Computed values

With r2SCAN meta-GGA, we obtain for K2EuSi4O10F (P21/m, monoclinic) an electron mass (along b) of 28 m_e. With r2SCAN meta-GGA, we obtain for Hf2ON2 (C2, monoclinic) an electron mass (at 8° from a) of 0.99 m_e, an electron mass (along b) of 2.1 m_e and an electron mass (at 8° from the normal to the ab plane) of 2.8 m_e.